According to LDA, polar Pca2₁ ZrO2 with cation-site fractions of 6.25% Y and 6.25% Nb (Zr28Y2Nb2O64 SQS (one configuration), (001) film strained biaxially by +2%, collective polarization reversal, o-t-o path) (remark: not checked against measurements; the tetragonal structure is no minimum here, so the path may pass by others) has a polarization reversal barrier of 25.3 meV per formula unit, an energy of the switched state relative to the initial state, with the dopant sites unchanged of -3.0 meV per formula unit and a c-axis spontaneous polarization, half the polarization change on switching of 49.5 μC/cm². At the r²SCAN level, Ce-alloyed polar Pca2₁ HfO2 with Ce on 12.5% of cation sites ((111) film with εxx = εyy = 0% in the film plane, one Hf28Ce4O64 SQS supercell, homogeneous reversal via space group Pbcm, O atoms traversing the cation planes) (remark: not checked against measurements) shows a polarization reversal barrier of 176.6 meV per formula unit, an energy of the switched state relative to the initial state, with the dopant sites unchanged of -0.2 meV per formula unit and a c-axis spontaneous polarization, half the polarization change on switching of 72.6 μC/cm². At the r²SCAN level, wurtzite ZnO doped with 25% Cd on the cation sites ((0001) film, εxx = εyy = -2%, single SQS cell (Zn36Cd12O48), lowest unconstrained switching pathway found, 48 f.u. switched) (remark: not checked against measurements) shows a polarization reversal barrier of 63.6 meV per formula unit. At the PBEsol level, (Li, Al)-codoped w-ZnO with Li on 16.7% and Al on 16.7% of cation sites (unstressed, one Zn32Li8Al8O48 SQS, uniform polarity inversion across the flat-layer hexagonal state) (remark: not checked against measurements) shows a polarization reversal barrier of 73.2 meV per formula unit, an energy of the switched state relative to the initial state, with the dopant sites unchanged of 2.8 meV per formula unit and a c-axis spontaneous polarization, half the polarization change on switching of 86.9 μC/cm².